DFT (r2SCAN) gives barium zincate (P3_121) a calculated bandgap energy of 2.9 eV.